First-principles data

## In7GaSe6S2 in P1, neutral Ga-on-In antisite (site 6 of 7), 32-atom cell, from the pure elements
r2SCAN+D3(BJ) results
formation energy: 0.13 eV

## Zn₄SSe₃ in I4̄2m, Se_S⁰ center, 32-atom cell, from the pure elements
DFT (r2SCAN) results
formation energy: 0.27 eV

## InGaAl5P7 in R3m, neutral P-on-Al antisite (site 3 of 5), 42-atom cell, from the pure elements
DFT (LDA) results
remark: doubtful: it includes the strain energy of another functional's geometry
formation energy: 2.92 eV

## HfNbSn2S8, neutral Hf-on-Sn antisite (site 1 of 2) in a sheet, 36-atom cell, from the pure elements
hybrid DFT (HSE06) results
remark: doubtful: it includes the strain energy of another functional's geometry
formation energy: -3.85 eV

## palladium bismuth oxide (Pd₆BiO₈) in Fm3̄m, V_O⁰ center, 30-atom cell, from the pure elements
MS1 results
remark: doubtful: it includes the strain energy of another functional's geometry
formation energy: 3.08 eV

## tantalum niobium molybdenum selenide (Ta₂NbMoSe₈) in P6̄m2, V_Se⁰ center (site 2 of 4), 36-atom cell, from the pure elements
r2SCAN+rVV10 results
formation energy: 2.65 eV

## Pd₁₃Tl₉ intermetallic in P3̄m1, Pdᵢ⁰ center, 44-atom cell, Tl-rich
DFT (r2SCAN) results
formation energy: 1.23 eV

## RaMnTeO₆ in P312, Teᵢ⁰ center, 27-atom cell, from the pure elements
r2SCAN+rVV10 results
remark: doubtful: it includes the strain energy of another functional's geometry
formation energy: 4.52 eV

## AgNCO in Cmcm, Agᵢ⁰ center, 32-atom cell, from the pure elements
r2SCAN+D3(BJ) results
formation energy: 2.09 eV

## FeNi14Si in P4/mmm, neutral Ni vacancy (site 4 of 5), 32-atom cell, from the pure elements
DFT-PBEsol results
formation energy: 1.45 eV

## samarium aluminum carbide (Sm₃AlC) in Pm3̄m, V_Al⁰ center, 40-atom cell, from the pure elements
hybrid DFT (HSE06) results
remark: doubtful: it includes the strain energy of another functional's geometry
formation energy: 2.29 eV

## Zr3NbC4 in Cmmm, neutral Zr vacancy (site 1 of 2), 32-atom cell, from the pure elements
r2SCAN+SOC results
formation energy: 7.64 eV

## WMo₃S₄Se₂Te₂ in P3m1, V_Se⁰ center (site 2 of 2), 36-atom cell, from the pure elements
rev-vdW-DF2 results
formation energy: 2.90 eV

## MgLa₂Sn₉ intermetallic in P4/mmm, V_La⁰ center, 24-atom cell, from the pure elements
r2SCAN+SOC results
formation energy: 2.88 eV

## yttrium manganese silicide (YMnSi) in Pnma, Si_Mn⁰ center, 24-atom cell, from the pure elements
PET-OMat-S (machine-learned potential) results
formation energy: -0.32 eV

## magnesium zinc oxide (Mg₃Zn₄O₇) in C2, V_Mg⁰ center (site 2 of 2), 28-atom cell, from the pure elements
DFT (r2SCAN) results
formation energy: 8.81 eV

## Ag₅Zn₂Ga₄ intermetallic in P1̄, V_Ag⁰ center (site 2 of 3), 33-atom cell, from the pure elements
SOGGA results
remark: doubtful: it includes the strain energy of another functional's geometry
formation energy: 0.85 eV

## Ta2RuNiSi2 in R3m, neutral Si-on-Ni antisite, 24-atom cell, from the pure elements
DFT (LDA) results
remark: doubtful: it includes the strain energy of another functional's geometry
formation energy: 3.58 eV

## zirconium titanium carbide (ZrTi₅C₆) in P3̄m1, V_Ti⁰ center (site 3 of 3), 48-atom cell, from the pure elements
optB88-vdW results
remark: doubtful: it includes the strain energy of another functional's geometry
formation energy: 8.99 eV

## BaPtZn₃ intermetallic in I4mm, V_Zn⁰ center (5-fold site), 25-atom cell, from the pure elements
PET-OMAD-S (machine-learned potential) results
formation energy: 0.49 eV

## AgGaAl₅ intermetallic in P4/mmm, V_Ag⁰ center, 28-atom cell, from the pure elements
SevenNet-l3i5 (machine-learned potential) results
formation energy: 0.81 eV

## CdZn5SSe5 in Cm, neutral S-on-Se antisite (site 5 of 5), 36-atom cell, from the pure elements
hybrid DFT (HSE06) results
formation energy: -0.09 eV

## Hf₂Zr₂C₃O in R3̄m, V_Hf⁰ center, 32-atom cell, from the pure elements
DFT-PBEsol results
formation energy: 7.67 eV

## Ta₃Nb₃AsP₅ in Cm, V_P⁰ center (next to 2 Nb and 4 Ta), 36-atom cell, from the pure elements
MACE-MPA-0 (machine-learned potential) results
formation energy: 3.35 eV

## Ba₂Au₄Ga₃Sn intermetallic in P4̄m2, V_Ga⁰ center (4-fold site), 30-atom cell, from the pure elements
r2SCAN+SOC results
remark: doubtful: it includes the strain energy of another functional's geometry
formation energy: 0.47 eV

## Sr₄SSe₃ in P2/c, V_Sr⁰ center (next to 2 S and 4 Se), 32-atom cell, from the pure elements
DFT-PBEsol results
remark: doubtful
formation energy: 7.02 eV

## scandium selenide (Sc₂Se₃) in C2/c, Seᵢ⁰ center, 30-atom cell, Se-rich
r2SCAN+rVV10 results
remark: doubtful: it includes the strain energy of another functional's geometry
formation energy: 1.25 eV

## CrAu₂ intermetallic in I4/mmm, V_Au⁰ center, 24-atom cell, Au-rich
DFT-PBEsol results
formation energy: 1.36 eV

## indium gallium nitride (In₆GaN₇) in R3̄, V_In⁰ center, 28-atom cell, from the pure elements
PBEsol+D3(BJ) results
remark: doubtful: it includes the strain energy of another functional's geometry
formation energy: 4.20 eV

## scandium palladium silver oxide (Sc₃PdAg₃O₈) in C2/m, V_Ag⁰ center (site 2 of 2), 30-atom cell, from the pure elements
r2SCAN+D3(BJ) results
formation energy: 1.68 eV

## PdSe6Br2 in P-1, neutral Se vacancy (site 2 of 3), 27-atom cell, from the pure elements
r2SCAN+D3(BJ)-ATM results
formation energy: 1.16 eV

## TaWS₃Se, V_S⁰ center (site 1 of 3) in a sheet, 36-atom cell, from the pure elements
DFT-PBEsol results
formation energy: 3.44 eV